First-principles data

formula & symmetry & theory & plasma frequency [eV] & rms Fermi velocity [×10⁵ m/s] & resistivity times mean free path [×10⁻¹⁶ Ω m²] & lowest plasma frequency [eV] & highest plasma frequency [eV] & resistivity times mean free path along best axis [×10⁻¹⁶ Ω m²] \\
\hline
MnWNbTa & P4mm & r2SCAN & 6.06 & 6.11 & 8.90 & 5.79 & 6.19 & 8.45 \\
Fe₄YB & P6/mmm & r2SCAN & 3.23 & 3.71 & 20.1 & 2.61 & 4.20 & 14.6 \\
Mn₃WV₂ & P4/mmm & r2SCAN & 4.69 & 4.02 & 9.81 & 4.31 & 4.87 & 9.06 \\
iodine & Immm & r2SCAN+rVV10 & 6.64 & 12.1 & 15.4 & 0.52 & 10.59 & 7.21 \\
Ta₅N₆ & P6₃/mcm & r2SCAN & 3.07 & 3.29 & 18.0 & 2.78 & 3.57 & 13.6 \\
Zn₅Au₂Ba₅ & C2/m & r2SCAN & 2.79 & 3.78 & 26.0 & 2.40 & 3.28 & 19.7 \\
Ta₄CaS₈ & P6₃/mmc & r2SCAN & 1.34 & 2.41 & 72.0 & 0.36 & 1.62 & 50.3 \\
LaCa₂Ge₄ & Immm & r2SCAN & 3.57 & 5.13 & 20.9 & 2.89 & 4.54 & 14.0 \\